| Crystal | Space group | Case | Functional | Remark | Result | experimental value |
|---|---|---|---|---|---|---|
| tetragonal Rb2CdSiSe4 | I-42m | (100) slab | r²SCAN+rVV10 | - | semilocal IP 5.95 eV; semilocal electron affinity χ = E_vac − E_C 3.04 eV | - |
| kesterite Cu2BeSnS4 | - | (102) slab | r2SCAN meta-GGA | - | semilocal IP 5.59 eV; semilocal electron affinity χ = E_vac − E_C 4.60 eV | - |
| Cu2ZnSnS4 | I-42m | (102) surface, against: GaAs | r²SCAN+rVV10 | - | semilocal IP 5.52 eV; semilocal electron affinity χ = E_vac − E_C 5.17 eV | Cu2ZnSnS4 (I-4): ionisation energy 5.28 eV (single crystal, XPS) |
| tetragonal TiSn2O6 | P42/mnm | (110) slab | r2SCAN meta-GGA | - | semilocal IP 7.87 eV; semilocal electron affinity χ = E_vac − E_C 5.64 eV | - |
| orthorhombic bismuth tantalate (BiTaO4) | Pbcn | (010) slab | r²SCAN+rVV10 | - | semilocal IP 5.99 eV; semilocal electron affinity χ = E_vac − E_C 2.69 eV | - |
| hexagonal In4Se3S | P63/mmc | (0001) slab | r²SCAN+rVV10 | - | semilocal IP 5.65 eV; semilocal electron affinity χ = E_vac − E_C 4.69 eV | - |
| cubic Zn4TeS3 | P-43m | (110) slab, against: ZnTe | r²SCAN+rVV10 | - | semilocal IP 5.90 eV; semilocal electron affinity χ = E_vac − E_C 4.21 eV | - |
| tetragonal CuInGeS4 | I-4 | (001) slab | r²SCAN+rVV10 | - | semilocal IP 5.50 eV; semilocal electron affinity χ = E_vac − E_C 4.35 eV | - |
| rhombohedral K2PbCr2O8 | R-3m | (11-20) slab, against: GaAs | r²SCAN+rVV10 | the crystal distorts in a learned potential | semilocal IP 7.42 eV; semilocal electron affinity χ = E_vac − E_C 4.76 eV | - |
| Aurivillius-phase SBT | Cmc21 | (100) slab | r2SCAN meta-GGA | - | semilocal IP 7.98 eV; semilocal electron affinity χ = E_vac − E_C 5.03 eV | SrBi2Ta2O9 (Cmc21): electron affinity 3.4 eV (film, XPS) |
| chalcopyrite CaGeN2 | - | (110) slab, atoms: as cut | r²SCAN+rVV10 | - | semilocal IP 5.23 eV; semilocal electron affinity χ = E_vac − E_C 1.71 eV | - |
| Ag2ZnSnS4 | I-42m | (110) surface, against: GaAs | r²SCAN+rVV10 | - | semilocal IP 6.13 eV; semilocal electron affinity χ = E_vac − E_C 5.48 eV | - |
| orthorhombic LaGaOSe2 | Pca21 | (100) slab | r²SCAN+rVV10 | about 1.1 eV more on a face of like energy | semilocal IP 4.89 eV; semilocal electron affinity χ = E_vac − E_C 2.96 eV | - |
| sodalite-type tetracalcium trialuminate | - | (110) slab, atoms: as cut | r2SCAN meta-GGA | a learned potential puts a cut that couldn't be used 0.45 J/m² lower | semilocal IP 7.04 eV; semilocal electron affinity χ = E_vac − E_C 2.52 eV | - |
| triclinic bismuth triazide (Bi(N3)3) | P-1 | (100) slab | r²SCAN+rVV10 | - | semilocal IP 6.76 eV; semilocal electron affinity χ = E_vac − E_C 4.05 eV | - |
| Bi2(SeO3)2(SeO4) | C2/c | (110) surface | r²SCAN+rVV10 | - | semilocal IP 7.32 eV; semilocal electron affinity χ = E_vac − E_C 3.30 eV | - |
| In3AlO6 | Ia-3 | (111) surface | r2SCAN meta-GGA | - | semilocal IP 6.72 eV; semilocal electron affinity χ = E_vac − E_C 4.58 eV | - |
| wolframite-type magnesium tungsten oxide | - | (010) slab, against: Si | r²SCAN+rVV10 | - | semilocal IP 7.29 eV; semilocal electron affinity χ = E_vac − E_C 3.50 eV | - |
| tetragonal Cs2TeO2F4 | I4/mmm | (101) slab | r²SCAN+rVV10 | - | semilocal IP 6.44 eV; semilocal electron affinity χ = E_vac − E_C 2.41 eV | - |
| orthorhombic CdZn4Se4S | Imm2 | (100) slab | r²SCAN+rVV10 | - | semilocal IP 6.01 eV; semilocal electron affinity χ = E_vac − E_C 4.26 eV | - |
| orthorhombic CdInPS | Pmn21 | (010) slab | r²SCAN+rVV10 | - | semilocal IP 5.51 eV; semilocal electron affinity χ = E_vac − E_C 4.38 eV | - |
| rhombohedral LiBiS2 | R-3m | (10-14) slab, atoms: as cut | r²SCAN+rVV10 | - | semilocal IP 5.01 eV; semilocal electron affinity χ = E_vac − E_C 3.29 eV | - |
| CaIrO3-type magnesium metagermanate | - | (001) slab, atoms: as cut | r²SCAN+rVV10 | from the mean of two faces 2.4 eV apart | semilocal IP 5.87 eV; semilocal electron affinity χ = E_vac − E_C 2.19 eV | - |
| monoclinic Cs2GeO2Se | P21/c | (001) slab | r²SCAN+rVV10 | - | semilocal IP 4.76 eV; semilocal electron affinity χ = E_vac − E_C 1.52 eV | - |
| yavapaiite-type BaGe(PO4)2 | C2/m | (11-2) slab | r2SCAN meta-GGA | - | semilocal IP 8.08 eV; semilocal electron affinity χ = E_vac − E_C 2.73 eV | - |
| tetragonal Cd3BeTe4 | I-42m | (110) slab, against: water | r²SCAN+rVV10 | - | semilocal IP 5.47 eV; semilocal electron affinity χ = E_vac − E_C 3.65 eV | - |
| Na6Hf2O7 | C2/c | (201) surface | r²SCAN+rVV10 | - | semilocal IP 4.73 eV; semilocal electron affinity χ = E_vac − E_C 1.12 eV | - |
| Li2CaO2 | P-3m1 | (10-11) surface | r2SCAN meta-GGA | about 0.3 eV less on a face of like energy | semilocal IP 4.30 eV | - |
| wurtzite MgSe | P63mc | (10-10) surface, atoms: as cut | r²SCAN+rVV10 | - | semilocal IP 5.45 eV; semilocal electron affinity χ = E_vac − E_C 1.99 eV | - |
| monoclinic calcium metasilicate (CaSiO3) | P21/c | (001) slab | r²SCAN+rVV10 | - | semilocal IP 7.42 eV; semilocal electron affinity χ = E_vac − E_C 1.72 eV | - |
| Sr2Zn2As3 | C2/m | (010) surface | r²SCAN+rVV10 | - | semilocal IP 3.43 eV; semilocal electron affinity χ = E_vac − E_C 3.08 eV | - |
| rhombohedral TlDyS2 | R-3m | (10-14) slab | r²SCAN+rVV10 | 4f levels left out | semilocal IP 4.36 eV; semilocal electron affinity χ = E_vac − E_C 2.64 eV | - |